When monoclinic PdP2 in C2/c (carriers: electrons) is calculated with a thermal average over PBEsol's bands (fitted to HSE06's, with spin-orbit coupling), the n-type conductivity effective mass from HSE06 bands is 0.232 m0.